r²SCAN run on ScZr2Ru in Immm finished: absorption of a small sphere in water (400 to 700 nm) = 13 μm²/μm³, absorption of a small sphere in water (700 to 1350 nm) = 4.8 μm²/μm³